Calculated properties

With r2SCAN+rVV10, we obtain for Nb2PdS6 (space group C2/m) a Pugh ratio (K/G) of 1.74, a longitudinal wave velocity of 4.23 km/s, a shear sound velocity of 2.41 km/s, an average sound velocity of 2.68 km/s, a Debye temperature θD of 296 K and a minimum lattice thermal conductivity κ_min of 0.70 W/mK.

With r2SCAN, we obtain for Pd₂Bi (space group I4/mmm) an elastic constant C11 of 131 GPa, an elastic constant C12 of 115 GPa, an elastic constant C13 of 108 GPa, an elastic constant C33 of 202 GPa, an elastic constant C44 of 19.2 GPa and an elastic constant C66 of 48.5 GPa.

With r2SCAN+rVV10, we obtain for Cs₂GeO₂S (space group C2/m) a mean Bader charge on cesium atoms of 0.84 e, a mean Bader charge on germanium atoms of 2.07 e, a mean Bader charge on oxygen atoms of -1.32 e and a mean Bader charge on sulfur atoms of -1.11 e.

With r2SCAN+rVV10, we obtain for Cs₂Cd₂Te₂S (space group C2/m) an electric field gradient Vzz at Te of -13.3 ×10²¹ V/m², an EFG asymmetry parameter η at the Te site of 0.81, an electric field gradient Vzz at S of 13.7 ×10²¹ V/m², an EFG asymmetry parameter η at the S site of 0.08, an abs(CQ) for S of 23.0 MHz and a highest zero-field quadrupole resonance frequency of the S nuclei of 11.5 MHz.

With r2SCAN+U, we obtain for Co2MnPaO6 (space group P1) a calculated smallest valence-to-conduction band separation at the same k-point of 1.65 eV and a bandgap calculated with spin–orbit coupling (SOC) of 1.37 eV.

Calculations on Ti₆WZn₅ (space group Cmmm) with r2SCAN yield a cell volume per atom of 15.4 Å^3/atom.

Calculations on Cs₃RbTl₂H₆ (space group P3̄m1) with r2SCAN+rVV10 yield an effective mass of conduction electrons within the a–b plane of 0.38 mₑ and a conduction-band effective mass along c of 0.42 mₑ.

With r2SCAN, we obtain for Np2C3 (space group I-43d) an electric field gradient Vzz at C of -2.65 ×10²¹ V/m² and an EFG asymmetry parameter η at the C site of 0.51.

Calculations on Zr2CoAg (space group P4/mmm) with r2SCAN yield a 450 nm reflectance of 39 %, a 550 nm reflectance of 48 %, a 633 nm reflectance of 51 % and a 650 nm reflectance of 52 %.

Calculations on CoNiSi4 (space group P4/mmm) with r2SCAN yield an average QTAIM atomic volume of Co of 13.2 Å³, an average QTAIM atomic volume of Ni of 13.5 Å³ and an average QTAIM atomic volume of Si of 12.3 Å³.

Calculations on Rb2LiBiCl6 (space group Fm-3m) with r2SCAN+rVV10 yield an electric field gradient Vzz at Rb of 0.00 ×10²¹ V/m², an electric field gradient Vzz at Li of 0.00 ×10²¹ V/m², an electric field gradient Vzz at Bi of 0.00 ×10²¹ V/m², an electric field gradient Vzz at Cl of 9.18 ×10²¹ V/m², an EFG asymmetry parameter η at the Cl site of 0.00 and an abs(CQ) for Cl of 18.1 MHz.

Calculations on Sr₂AlGe₂ (space group C2/m) with r2SCAN yield a formation energy of -0.55 eV/atom.